Calculated properties

When Na<sub>2</sub>SrOsO<sub>6</sub> in P2<sub>1</sub>/c is calculated with DFT (r2SCAN), the nearest-neighbour Os–O distance is 1.84 Å, the nearest-neighbour Na–O distance is 2.33 Å and the nearest-neighbour Sr–O distance is 2.41 Å. When BiSnSe<sub>3</sub> in P2<sub>1</sub>/m is calculated with r2SCAN+rVV10, the nearest-neighbour Sn–Se distance is 2.77 Å and the nearest-neighbour Bi–Se distance is 2.83 Å. We ran DFT (r2SCAN) on GdNi<sub>4</sub>As<sub>2</sub> in P4<sub>2</sub>/mnm and found that its nearest-neighbour Ni–As distance is 2.39 Å and its nearest-neighbour Gd–As distance is 2.88 Å. When BaSrLaWO6 in P222 is calculated with r2SCAN+U, the nearest-neighbour W–O distance is 1.93 Å, the nearest-neighbour La–O distance is 2.33 Å, the nearest-neighbour Sr–O distance is 2.54 Å and the nearest-neighbour Ba–O distance is 2.67 Å. When LaCu<sub>3</sub>P<sub>2</sub> in C2/m is calculated with DFT (r2SCAN), the nearest-neighbour Cu–P distance is 2.29 Å and the nearest-neighbour La–P distance is 3.01 Å. We ran DFT (r2SCAN) on ScSn<sub>2</sub> in Cmmm and found that its nearest-neighbour spacing d(Sn–Sn) is 2.95 Å and its nearest-neighbour Sc–Sn distance is 3.07 Å. When Ce<sub>9</sub>YO<sub>20</sub> in P-1 is calculated with DFT (r2SCAN), the nearest-neighbour Ce–O distance is 2.33 Å and the nearest-neighbour Y–O distance is 2.37 Å. We ran DFT (r2SCAN) on Hf<sub>3</sub>PdAl<sub>3</sub>Si<sub>2</sub> in P-62m and found that its nearest-neighbour Pd–Al distance is 2.54 Å, its nearest-neighbour Al–Si distance is 2.55 Å and its nearest-neighbour Hf–Si distance is 2.78 Å. When CePdGa in Pnma is calculated with DFT (r2SCAN), the nearest-neighbour Pd–Ga distance is 2.65 Å and the nearest-neighbour Ce–Pd distance is 2.92 Å. When Ba<sub>3</sub>Pd<sub>2</sub>As<sub>4</sub> in C2/m is calculated with r2SCAN+rVV10, the nearest-neighbour Pd–As distance is 2.45 Å, the nearest-neighbour Ba–Pd distance is 3.38 Å and the nearest-neighbour Ba–As distance is 3.39 Å. When Rb<sub>2</sub>Pt<sub>3</sub>PuS<sub>6</sub> in Fmmm is calculated with r2SCAN+rVV10, the nearest-neighbour Pt–S distance is 2.34 Å, the nearest-neighbour Pu–S distance is 2.72 Å and the nearest-neighbour Rb–S distance is 3.24 Å. When CaNi4Ga8 in I4/mmm is calculated with DFT (r2SCAN), the nearest-neighbour Ni–Ga distance is 2.49 Å and the nearest-neighbour Ca–Ga distance is 2.91 Å. We ran r2SCAN+rVV10 on C<sub>2</sub>H<sub>7</sub>NaO<sub>4</sub>S<sub>2</sub> in Pna2<sub>1</sub> and found that its nearest-neighbour H–O distance is 0.97 Å, its nearest-neighbour H–C distance is 1.09 Å, its nearest-neighbour H–S distance is 1.35 Å, its nearest-neighbour O–S distance is 1.46 Å and its nearest-neighbour Na–O distance is 2.28 Å. We ran DFT (r2SCAN) on AgNpO<sub>4</sub> in P2<sub>1</sub>/c and found that its nearest-neighbour Np–O distance is 1.84 Å and its nearest-neighbour Ag–O distance is 2.29 Å. When C<sub>20</sub>H<sub>16</sub>Br<sub>2</sub>CuN<sub>8</sub>O<sub>8</sub> in P-1 is calculated with r2SCAN+rVV10, the nearest-neighbour O–H distance is 1.01 Å, the nearest-neighbour N–H distance is 1.04 Å, the nearest-neighbour C–H distance is 1.07 Å, the nearest-neighbour C–O distance is 1.23 Å, the nearest-neighbour spacing d(C–C) is 1.34 Å and the nearest-neighbour C–N distance is 1.34 Å. When BaCu<sub>6</sub>Sn<sub>2</sub> in P4/mmm is calculated with DFT (r2SCAN), the nearest-neighbour spacing d(Cu–Cu) is 2.50 Å, the nearest-neighbour Cu–Sn distance is 2.62 Å and the nearest-neighbour Ba–Sn distance is 3.51 Å. We ran r2SCAN+rVV10 on C<sub>10</sub>H<sub>4</sub>N<sub>4</sub>S<sub>4</sub> in P2<sub>1</sub>/c and found that its nearest-neighbour C–H distance is 1.08 Å, its nearest-neighbour C–N distance is 1.32 Å and its nearest-neighbour C–S distance is 1.71 Å. We ran r2SCAN+rVV10 on Fr2PoBr6 in Fm-3m and found that its nearest-neighbour Po–Br distance is 2.77 Å and its nearest-neighbour Fr–Br distance is 3.90 Å. We ran DFT (r2SCAN) on BaReN3 in C2/c and found that its nearest-neighbour Re–N distance is 1.73 Å and its nearest-neighbour Ba–N distance is 2.69 Å. We ran r2SCAN+rVV10 on KFeAs in P4/nmm and found that its nearest-neighbour Fe–As distance is 2.49 Å and its nearest-neighbour K–As distance is 3.26 Å. When CsMnSe2 in Immm is calculated with r2SCAN+rVV10, the nearest-neighbour Mn–Se distance is 2.40 Å and the nearest-neighbour Cs–Se distance is 3.61 Å. When La2Pd4SnGe3 in P-4m2 is calculated with DFT (r2SCAN), the nearest-neighbour Pd–Ge distance is 2.48 Å, the nearest-neighbour Pd–Sn distance is 2.65 Å and the nearest-neighbour La–Pd distance is 3.35 Å. When Ba<sub>4</sub>Ag<sub>2</sub>O in I4/mmm is calculated with DFT (r2SCAN), the nearest-neighbour Ba–O distance is 2.66 Å and the nearest-neighbour Ba–Ag distance is 3.36 Å. We ran r2SCAN+rVV10 on C<sub>5</sub>H<sub>8</sub>N<sub>6</sub>O in P-1 and found that its nearest-neighbour H–O distance is 0.97 Å, its nearest-neighbour H–N distance is 1.01 Å, its nearest-neighbour C–H distance is 1.08 Å and its nearest-neighbour C–N distance is 1.31 Å. We ran r2SCAN+rVV10 on Tl5USe5 (thallium uranium selenide) in C2/m and found that its nearest-neighbour U–Se distance is 2.69 Å and its nearest-neighbour Tl–Se distance is 3.07 Å. We ran DFT (r2SCAN) on Ir2SnSi2 in I4/mmm and found that its nearest-neighbour Ir–Si distance is 2.37 Å and its nearest-neighbour Ir–Sn distance is 3.02 Å. We ran DFT (r2SCAN) on ZrAuGaSn in Pmmm and found that its nearest-neighbour Au–Sn distance is 2.94 Å and its nearest-neighbour Zr–Ga distance is 2.94 Å. When Y<sub>2</sub>CoPt<sub>4</sub>Ge<sub>3</sub> in P-4m2 is calculated with DFT (r2SCAN), the nearest-neighbour Pt–Ge distance is 2.39 Å, the nearest-neighbour Co–Pt distance is 2.50 Å and the nearest-neighbour Y–Pt distance is 3.18 Å. We ran r2SCAN+rVV10 on Ca3MgP in P21/m and found that its nearest-neighbour Ca–P distance is 2.90 Å and its nearest-neighbour spacing d(Mg–Mg) is 3.24 Å. We ran DFT (r2SCAN) on La<sub>5</sub>Ru<sub>2</sub>Ag in I4/mcm and found that its nearest-neighbour La–Ru distance is 2.86 Å and its nearest-neighbour La–Ag distance is 3.44 Å. When Rb<sub>6</sub>AuI<sub>2</sub>Br<sub>3</sub> in C2/m is calculated with r2SCAN+rVV10, the nearest-neighbour Rb–Br distance is 3.41 Å, the nearest-neighbour Rb–Au distance is 3.50 Å and the nearest-neighbour Rb–I distance is 3.58 Å. We ran r2SCAN+rVV10 on ordered Cs<sub>0.25</sub>Rb<sub>0.75</sub>Br in Cmmm and found that its nearest-neighbour Rb–Br distance is 3.40 Å and its nearest-neighbour Cs–Br distance is 3.55 Å.